Computed values

At the HSE06 on r²SCAN geometries level, an In atom (bonded to 6 O at 2.08 to 2.50 Å) in amorphous InGaZnO4 of low density (5.53 g/cm³) (defect-free, quenched sample 6) (remark: such values missed their lab check, which had only other elements; a learned potential made the glass) shows a ¹¹⁵In quadrupole coupling C_Q (eQV_zz/h) of 140 MHz.